barium copper bismuth selenide (BaCuBiSe<sub>3</sub>) in P2<sub>1</sub>/m, no. 11, (010) slab, 4.2 Å thick film
functional: r²SCAN+SOC
remark: doubtful: it includes the strain energy of another functional's geometry
surface energy γ: 0.37 J/m^2

BaAuSn in P63/mmc, (11-20) surface, 7.0 Å film
functional: r²SCAN
surface energy γ: 0.70 J/m^2